Calculated properties

SiO2 on Si(001), Si atom (bonded to 1 H at 1.51 Å and 3 Si at 2.32 to 2.35 Å; bonded to the added H; 2.2 Å into the Si from the interface) at In on Si's site with added H (charge 0; 3.2 Å into the Si from the interface) in a stack by HSE06 (remark: one small model of the interface) → ground-state IAO charge of Si -0.04 e